Simulation summary

Y2Zn17 [R-3m], +2.4% biaxial strain in the (0001) plane | optB86b-vdW (remark: doubtful) | imaginary refractive index (589 nm) 5.247
Lu3ScSb4 [Pm-3m], -3% uniaxial strain along [111] | rMS-RPBEl (remark: doubtful) | imaginary refractive index (589 nm) 2.093
CaReF6 [R-3], -2.4% uniaxial strain along [0001] | PBEsol | imaginary refractive index (589 nm) 0.000
Pt5Cd [Cmmm] | PBEsol (remark: doubtful: two programs disagree under PBEsol) | imaginary refractive index (589 nm) 4.385 | real part of the complex refractive index at 193 nm 1.683